r2SCAN+rVV10 gives the band of the O-H stretch of weakly hydrogen-bonded OH bonded to Si (one mode per cell) at the reacting site after the step O-MoCl4* + H2S → O-MoCl3(SH)* + HCl (earlier: MoCl5 binds at O-H and loses Cl as HCl) on α-cristobalite SiO2(101) with 4.9 single silanols per nm² (1.6 nm² cell) (remark: the product may have lower forms) a mean length of the stretching bonds of 0.969 Å, a Cartesian force constant between the bond's two atoms (along the bond) of 46.8 eV/Å² and a hydrogen-bond length from H to O of 2.27 Å.